Simulation summary

WC run on RhAl3 in Pm-3m, (111) surface, 11.1 Å film (remark: doubtful: it includes the strain energy of another functional's geometry) finished: specific surface energy = 0.77 J m-2
PBE run on ZrWGe2Si2 in Amm2, (010) surface, 7.1 Å film finished: specific surface energy = 1.48 J m-2
PET-OMat-S (machine-learned potential) run on (11-20) Ga2AlP2Sb surface in P3m1, trigonal, thickness t = 4.0 Å finished: specific surface energy = 0.45 J m-2
r2SCAN run on (0 1 0) ordered In0.2Ga0.4Al0.4As surface in Cm, monoclinic, thickness t = 8.2 Å (remark: doubtful: it includes the strain energy of another functional's geometry) finished: specific surface energy = 0.71 J m-2
PBEsol run on (0 1 0) CSi7 surface in Cm, monoclinic, thickness t = 7.3 Å finished: specific surface energy = 1.28 J m-2
PET-MAD-S 1.6 (machine-learned potential) run on Na2ThF6 in P-62m, (10-10) surface, 10.4 Å film finished: specific surface energy = 0.36 J m-2
LDA run on (0 0 1) AgCu2Sn surface in Cmcm, orthorhombic, thickness t = 8.8 Å (remark: doubtful: it includes the strain energy of another functional's geometry) finished: specific surface energy = 1.06 J m-2
EAM (force field) run on NiAl3 (nickel trialuminide) in R-3m, rhombohedral, (11-20) facet, thickness t = 7.0 Å finished: specific surface energy = 1.29 J m-2
PBEsol run on (1 0 0) NbTiO4 surface in Cmmm, orthorhombic, thickness t = 13.4 Å (remark: doubtful: it includes the strain energy of another functional's geometry) finished: specific surface energy = 0.87 J m-2
PW91 run on (0 0 1) wolframite indium orthoniobate surface, thickness t = 10.4 Å (remark: doubtful: it includes the strain energy of another functional's geometry) finished: specific surface energy = 1.20 J m-2
MACE-MPA-0 (machine-learned potential) run on (1 1 0) TiNb surface in I41/amd, tetragonal, thickness t = 6.8 Å finished: specific surface energy = 1.76 J m-2
PET-OMAD-S (machine-learned potential) run on WMoC2 in Imm2, (100) surface, 4.4 Å film finished: specific surface energy = 3.83 J m-2
PET-OMat-S (machine-learned potential) run on (0 1 0) W5Mo surface in Cmmm, orthorhombic, thickness t = 6.8 Å finished: specific surface energy = 3.14 J m-2
PET-OMAD-S (machine-learned potential) run on (10-10) TaMoN2 surface in P-3m1, trigonal, thickness t = 7.5 Å finished: specific surface energy = 2.10 J m-2
PBE run on InN (indium(III) nitride) in F-43m, cubic, (1 1 0) facet, thickness t = 14.1 Å (remark: doubtful: it includes the strain energy of another functional's geometry) finished: specific surface energy = 1.34 J m-2
LDA run on (0 1 0) ordered GeS0.2Te0.8 surface in Cm, monoclinic, thickness t = 8.2 Å (remark: doubtful: it includes the strain energy of another functional's geometry) finished: specific surface energy = 0.40 J m-2
PBE run on tetragonal SrHfO3 in I4/mcm, (100) surface, 11.4 Å film (remark: doubtful: it includes the strain energy of another functional's geometry) finished: specific surface energy = 1.22 J m-2
PBEsol run on (1 0 0) NiPdSi2 surface in P21, monoclinic, thickness t = 4.5 Å finished: specific surface energy = 1.00 J m-2
r2SCAN+D3(BJ)-ATM run on (0 1 0) ordered Na0.5Li0.5Ga4 surface in C2/m, monoclinic, thickness t = 6.3 Å (remark: doubtful: it includes the strain energy of another functional's geometry) finished: specific surface energy = 0.83 J m-2
MACE-MPA-0 (machine-learned potential) run on (0 0 1) Ir2Pd3 surface in Immm, orthorhombic, thickness t = 13.6 Å finished: specific surface energy = 1.75 J m-2
rev-vdW-DF2 run on (1 1 0) WGeSi surface in I4mm, tetragonal, thickness t = 6.9 Å (remark: doubtful: it includes the strain energy of another functional's geometry) finished: specific surface energy = 2.14 J m-2
PBEsol run on (1 0 0) Au3Bi surface in Pmmn, orthorhombic, thickness t = 7.0 Å (remark: doubtful: it includes the strain energy of another functional's geometry) finished: specific surface energy = 0.90 J m-2
LDA run on (11-20) CuPt-ordered GaP0.5As0.5 surface, thickness t = 8.0 Å (remark: doubtful: it includes the strain energy of another functional's geometry) finished: specific surface energy = 0.88 J m-2
SevenNet-0 (machine-learned potential) run on (1 0 0) ordered Mg0.25Zn0.75S surface in Pmn21, orthorhombic, thickness t = 3.8 Å finished: specific surface energy = 0.36 J m-2